Computed values

formula & symmetry & theory & V/N [Å3/atom] \\
\hline
mercury(I) oxide (Hg2O) & Pn-3m & DFT (PBEsol) & 22.8 \\